Bis(ethylcyclopentadienyl)ruthenium adsorbed on a full inhibitor layer of (dimethylamino)trimethylsilane (bound by SiMe3(NMe2) → SiC3H9* + C2H6N*; 0.8 per nm²) on bare amorphous HfO2 (1.19 nm² cell) was studied in transition-state theory on HSE06-D3(BJ)//r2SCAN+rVV10 (remark: not checked against measurements; one patch of a glass that a learned potential made; with estimated vibrations), where its Arrhenius activation energy for molecular desorption (250 °C) equals 1.23 eV, its lg(k$_{des}$/s⁻¹), molecular desorption, T = 150 °C equals 3.5, its lg(k$_{des}$/s⁻¹), molecular desorption, T = 250 °C equals 6.4 and its lg(k$_{des}$/s⁻¹), molecular desorption, T = 350 °C equals 8.3.
Bis(2,4-dimethylpentadienyl)ruthenium adsorbed on a-Al$_{2}$O$_{3}$ (7.2 OH/nm²) (2.22 nm² of surface per supercell) was studied in transition-state theory on ωB97M-V//r2SCAN+rVV10 (remark: not checked against measurements; one patch of a glass that a learned potential made; the slab has a lower form), where its Arrhenius activation energy for molecular desorption (250 °C) equals 1.11 eV, its lg(k$_{des}$/s⁻¹), molecular desorption, T = 150 °C equals 4.5, its lg(k$_{des}$/s⁻¹), molecular desorption, T = 250 °C equals 7.1, its lg(k$_{des}$/s⁻¹), molecular desorption, T = 350 °C equals 8.8 and its lg(k$_{des}$/s⁻¹), molecular desorption, T = 450 °C equals 10.0.
Within transition-state theory on optB88-vdW//r2SCAN+rVV10, tricarbonyl(trimethylenemethane)ruthenium adsorbed on bare WC(0001) with W termination (0.88 nm² of surface per supercell) (remark: not checked against measurements; the adsorbed molecule has a nearly broken bond) is found to have an Arrhenius activation energy for molecular desorption (250 °C) of 5.72 eV, a lg(k$_{des}$/s⁻¹), molecular desorption, T = 150 °C of -47.7, a lg(k$_{des}$/s⁻¹), molecular desorption, T = 250 °C of -34.7, a lg(k$_{des}$/s⁻¹), molecular desorption, T = 350 °C of -25.9 and a lg(k$_{des}$/s⁻¹), molecular desorption, T = 450 °C of -19.5.
HfCl4 adsorbed on Si(100)-(2×1), with one NH2 and one H on each dimer, and every NH2 on the same side of the row (1.18 nm² cell) was studied in transition-state theory on optB88-vdW//r2SCAN+rVV10 (remark: not checked against measurements), where its Arrhenius activation energy for molecular desorption (250 °C) equals 1.62 eV, its lg(k$_{des}$/s⁻¹), molecular desorption, T = 150 °C equals -1.0, its lg(k$_{des}$/s⁻¹), molecular desorption, T = 250 °C equals 2.7, its lg(k$_{des}$/s⁻¹), molecular desorption, T = 350 °C equals 5.2 and its lg(k$_{des}$/s⁻¹), molecular desorption, T = 450 °C equals 7.0.
Within transition-state theory on r2SCAN+rVV10, tetrakis(ethylmethylamido)hafnium adsorbed on H/Ru(0001) (θ = 1 ML, fcc hollows) (1.01 nm² of surface per supercell) (remark: not checked against measurements; another reaction may be faster; crowded by its periodic images) is found to have an Arrhenius activation energy for molecular desorption (250 °C) of 1.16 eV, a log10 of the prefactor of molecular desorption in s⁻¹ at 250 °C of 19.3, a lg(k$_{des}$/s⁻¹), molecular desorption, T = 150 °C of 5.4, a lg(k$_{des}$/s⁻¹), molecular desorption, T = 250 °C of 8.1, a lg(k$_{des}$/s⁻¹), molecular desorption, T = 350 °C of 9.9 and a lg(k$_{des}$/s⁻¹), molecular desorption, T = 450 °C of 11.2.
H2O adsorbed on a full inhibitor layer of (dimethylamino)dimethyl(octyl)silane (bound by SiMe2(nOct)(NMe2) + H* → SiC10H23* + C2H7N; 2.8 per nm²) on a-SiO$_{2}$ (4.1 OH/nm²) (1.45 nm² of surface per supercell) was studied in transition-state theory on rev-vdW-DF2//r2SCAN+rVV10 (remark: r2SCAN+rVV10 missed its lab check on layers' densities and losses; one patch of a glass that a learned potential made; the reference surface relaxed to a lower form; the slab has a lower form), where its Arrhenius activation energy for molecular desorption (250 °C) equals 0.21 eV, its lg(k$_{des}$/s⁻¹), molecular desorption, T = 150 °C equals 12.4 and its lg(k$_{des}$/s⁻¹), molecular desorption, T = 250 °C equals 12.9.
Tetraisopropoxohafnium adsorbed on a full inhibitor layer of aniline (bound by aniline → C6H6N* + ½ H2; 2.7 per nm²) on W(110) (clean surface) (1.48 nm² of surface per supercell) was studied in transition-state theory on rev-vdW-DF2//r2SCAN+rVV10 (remark: not checked against measurements; with estimated vibrations), where its Arrhenius activation energy for molecular desorption (250 °C) equals 1.06 eV, its lg(k$_{des}$/s⁻¹), molecular desorption, T = 150 °C equals 7.2, its lg(k$_{des}$/s⁻¹), molecular desorption, T = 250 °C equals 9.7 and its lg(k$_{des}$/s⁻¹), molecular desorption, T = 350 °C equals 11.3.
MoO2Cl2 adsorbed on a full inhibitor layer of iodoethane (bound by EtI → C2H5* + I*; 1.7 per nm²) on TiN(100) (clean surface) (1.78 nm² of surface per supercell) was studied in transition-state theory on optB88-vdW//r2SCAN+rVV10 (remark: not checked against measurements; with estimated vibrations), where its Arrhenius activation energy for molecular desorption (400 °C) equals 3.28 eV, its lg(k$_{des}$/s⁻¹), molecular desorption, T = 250 °C equals -12.5, its lg(k$_{des}$/s⁻¹), molecular desorption, T = 400 °C equals -5.4 and its lg(k$_{des}$/s⁻¹), molecular desorption, T = 550 °C equals -1.0.
Bis(ethylcyclopentadienyl)ruthenium adsorbed on a full inhibitor layer of aniline (bound by aniline → C6H6N* + ½ H2; 3.9 per nm²) on Cu(100) (clean surface) (1.01 nm² of surface per supercell) was studied in transition-state theory on optB88-vdW//r2SCAN+rVV10 (remark: not checked against measurements; crowded by its periodic images; with estimated vibrations), where its Arrhenius activation energy for molecular desorption (250 °C) equals 0.97 eV, its lg(k$_{des}$/s⁻¹), molecular desorption, T = 150 °C equals 6.6, its lg(k$_{des}$/s⁻¹), molecular desorption, T = 250 °C equals 8.9 and its lg(k$_{des}$/s⁻¹), molecular desorption, T = 350 °C equals 10.4.
Dicarbonyl(methylcyclopentadienyl)(nitrosyl)molybdenum adsorbed on a full inhibitor layer of aniline (bound by aniline → C6H6N* + ½ H2; 2.6 per nm²) on Mo(110) (clean surface) (1.54 nm² of surface per supercell) was studied in transition-state theory on r2SCAN+rVV10 (remark: not checked against measurements; with estimated vibrations), where its Arrhenius activation energy for molecular desorption (250 °C) equals 0.64 eV, its log10 of the prefactor of molecular desorption in s⁻¹ at 250 °C equals 17.9, its lg(k$_{des}$/s⁻¹), molecular desorption, T = 150 °C equals 10.3, its lg(k$_{des}$/s⁻¹), molecular desorption, T = 250 °C equals 11.8 and its lg(k$_{des}$/s⁻¹), molecular desorption, T = 350 °C equals 12.7.
Within transition-state theory on optB88-vdW//r2SCAN+rVV10, H2 adsorbed on a full inhibitor layer of butylphosphonic acid (bound by BuPO3H2 + OH* → PC4H10O3* + H2O; 3.4 per nm²) on a-MoO$_{3}$ with 4.1 OH/nm² (Mo native oxide model) (1.46 nm² of surface per supercell) (remark: r2SCAN+rVV10 missed its lab check on layers' densities and losses; one patch of a glass that a learned potential made; the reference surface relaxed to a lower form) is found to have an Arrhenius activation energy for molecular desorption (250 °C) of 0.01 eV, a lg(k$_{des}$/s⁻¹), molecular desorption, T = 150 °C of 12.5, a lg(k$_{des}$/s⁻¹), molecular desorption, T = 250 °C of 12.5, a lg(k$_{des}$/s⁻¹), molecular desorption, T = 350 °C of 12.5 and a lg(k$_{des}$/s⁻¹), molecular desorption, T = 450 °C of 12.5.
Within transition-state theory on optB88-vdW//r2SCAN+rVV10, triisobutylaluminium adsorbed on a-Si$_{3}$N$_{4}$ surface bearing 4.3 NH$_{2}$ groups and 4.3 NH groups per nm² (2.33 nm² of surface per supercell) (remark: not checked against measurements; one patch of a glass that a learned potential made; the slab has a lower form) is found to have an Arrhenius activation energy for molecular desorption (250 °C) of 2.02 eV, a lg(k$_{des}$/s⁻¹), molecular desorption, T = 150 °C of -4.1, a lg(k$_{des}$/s⁻¹), molecular desorption, T = 250 °C of 0.5, a lg(k$_{des}$/s⁻¹), molecular desorption, T = 350 °C of 3.7 and a lg(k$_{des}$/s⁻¹), molecular desorption, T = 450 °C of 5.9.
Tetrakis(dimethylamido)hafnium adsorbed on a full inhibitor layer of bis(dimethylamino)dimethylsilane (bound by SiMe2(NMe2)2 → SiC4H12N* + C2H6N*; 1.3 per nm²), less one molecule per cell, on bare cubic TaN(100), distorted (1.54 nm² of surface per supercell) was studied in transition-state theory on r2SCAN+rVV10 (remark: not checked against measurements; its electronic state is in doubt; the ideal slab's distortion is peculiar to this cell; with estimated vibrations), where its Arrhenius activation energy for molecular desorption (250 °C) equals 3.75 eV, its log10 of the prefactor of molecular desorption in s⁻¹ at 250 °C equals 25.6, its lg(k$_{des}$/s⁻¹), molecular desorption, T = 150 °C equals -19.1, its lg(k$_{des}$/s⁻¹), molecular desorption, T = 250 °C equals -10.5 and its lg(k$_{des}$/s⁻¹), molecular desorption, T = 350 °C equals -4.7.